{"formula": "Cr4N(110)", "sg": "Fdd2, orthorhombic", "case": "film 9.4 angstroms in thickness", "xc": "DFT (PBEsol)", "D(E) averaged from about 0.2 eV below to about 0.2 eV above EF [states/eV per atom]": 0.979}